DFT results

[GGA-PBEsol] cubic barium titanate: energy per atom referenced to the Amm2 structure = 5.09 meV atom⁻¹
[SevenNet-l3i5+D3(BJ) (machine-learned potential)] Sr2ZrSnO6 (space group #87): energy per atom referenced to the Amm2 structure = -52.18 meV atom⁻¹